Task: estimate the rev-vdW-DF2 result for adsorbed CH₂CCH on ε-TaN(10-11) (N termination).
Answer: net Bader charge of the adsorbate -1.50 e, adsorption-induced work function change at a coverage of one adsorbate per 1.12 nm² 0.14 eV and highest harmonic vibrational frequency of the adsorbate 3027 cm⁻¹

Q: What does r2SCAN+rVV10 give for MoCl₅ adsorbed at the bare (101) facet of anatase-phase TiO₂ (intact molecule, surface coverage 0.86 nm^-2)?
A: The net Bader charge of the adsorbate is -0.28 e, the ΔE_vac on adsorption is 0.57 eV and the absolute value of the Hirshfeld magnetic moment on the adsorbate is 1.01 Bohr magnetons.

Task: estimate the r2SCAN+rVV10 result for SF₆ adsorbed on non-crystalline SiO₂ after drying, with strained, exposed Si atoms and 1.4 free OH per square nanometre (intact molecule, surface coverage 0.69 nm^-2) (remark: one small patch, and a learned potential made the glass; the surface is metastable, as it has a lower form).
Answer: net Bader charge of the adsorbate -0.02 e and ΔE_vac on adsorption -0.06 eV

Q: What does r2SCAN+rVV10 give for Cl₂ on the Si(100)-(2×1):F surface, one F on every dimer atom (intact molecule, surface coverage 0.85 nm^-2) (remark: at best metastable, as a reacted form is lower in r2SCAN+rVV10)?
A: The net Bader charge of the adsorbate is 0.02 e and the ΔE_vac on adsorption is -0.13 eV.